First-principles data

| crystal | space group | case | functional | calculated E_gap [eV] | experimental value |
|---|---|---|---|---|---|
| Pt₂V₃Nb₃ | R32, #155 | - | DFT (PBEsol) | 0.00 | - |
| Cu₆Sc₅Mg | Immm, #71 | - | HSE06 hybrid DFT | 0.00 | - |
| InCuAgHf(110) surface | F4̄3m, #216 | slab thickness = 9.2 Å | HSE06 hybrid DFT | 0.00 | - |
| GaCr₂V₂Se₈(110) surface | Imm2, #44 | slab thickness = 5.0 Å | HSE06 hybrid DFT | 0.88 | - |
| PtFe₃(100) surface | I4/mmm, #139 | slab thickness = 9.1 Å | HSE06 hybrid DFT | 0.00 | - |
| Bi₄Pt₂Rh(001) surface | C2/m, #12 | slab thickness = 6.1 Å | vdW-DF2 | 0.00 | - |
| AgBC₄N₄ | P4̄3m, #215 | - | DFT (PBEsol) | 4.16 | - |
| YC | C2/m, #12 | - | HSE06 hybrid DFT | 0.00 | - |
| Sn₂Pd₆Si | - | (101̄0)-oriented film, film thickness ~12 Å, plane indexed on the ordered lattice, Ag replacing the outermost Pd atoms | HISS+SOC | 0.00 | - |
| MgNi2In4 | R-3m | (10-11) surface, 7.4 Å film | HSE12s | 0.00 | - |
| MgCa₂O₃(001) surface | Immm, #71 | slab thickness = 9.8 Å | r2SCAN meta-GGA | 2.46 | - |
| ZnSnSbBi | R3m | (11-20) surface, 6.8 Å film | r2SCAN meta-GGA | 0.00 | - |
| GaGeSb | R-3m | - | DFT (PBEsol) | 0.00 | - |
| Mn₂SSe₂ | R3̄m, #166 | - | HSE06 hybrid DFT | 0.00 | - |
| Pt₂Co(110) surface | I4/mmm, #139 | slab thickness = 3.8 Å | HSE06 hybrid DFT | 0.00 | - |
| Pb₃Mg₂S₃Se₂(112̄0) surface | R3̄m, #166 | slab thickness = 8.0 Å | r2SCAN meta-GGA | 2.13 | - |
| CoPSe(001) surface | P2₁3, #198 | slab thickness = 8.3 Å | HSE06 hybrid DFT | 1.00 | - |
| AuPt(101̄0) surface | P6₃/mmc, #194 | slab thickness = 14.5 Å | HSE06 hybrid DFT | 0.00 | bulk Au0.5Pt0.5 (alloy): band gap = 0 eV (metallic, no gap) |
| AlGaInScN₄ | Pm, #6 | - | r²SCANh | 2.91 | - |
| Ni₃Co₃Fe(0001) surface | P6₃/m, #176 | slab thickness = 10.0 Å | HSE06 hybrid DFT | 0.00 | - |
| La5TlS4 | I4/m | - | BLYP | 0.00 | - |
| Au₄TiMg(110) surface | P4/mmm, #123 | slab thickness = 9.6 Å | HSE12 | 0.00 | - |
| ZnAu₂At₄ | I4̄2m, #121 | - | HSE06 hybrid DFT | 1.01 | - |
| SnCdAsSb(010) surface | Cc, #9 | slab thickness = 17.9 Å | HSE06 hybrid DFT | 0.84 | - |
| Ta3TeI7 | P63mc | - | optB88-vdW | 0.55 | - |
| BiHfMg | - | (100)-oriented film, t_film ≈ 11 Å, surface ∥ parent {110}_tet, Cd replacing the outermost Mg | HSE06 hybrid DFT | 0.00 | - |
| Al₂BAs₃(100) surface | I4̄m2, #119 | slab thickness = 5.6 Å | DFT (PBEsol) | 0.00 | - |
| Ni8Si7Ge | R3 | - | r2SCAN meta-GGA | 0.00 | - |
| GaNiPdBa | R3m, #160 | - | HSE06 hybrid DFT | 0.00 | - |
| ordered LaIn₀.₅Ga₀.₅(110) surface | P4/mmm, #123 | slab thickness = 5.4 Å | HISS+SOC | 0.00 | - |
| GaLa₂N₃(001) surface | C2/c, #15 | slab thickness = 5.9 Å | HSE06 hybrid DFT | 2.30 | - |
| Zn₂MgSe₂Te(100) surface | Imm2, #44 | slab thickness = 8.3 Å | HISS | 3.45 | - |